First-principles data

Formula & Symmetry & Theory & Formation energy [eV/atom] \\
\hline
monoclinic Y$_{6}$SnSe$_{3}$S$_{2}$ & C2/m & r²SCAN & -1.90 \\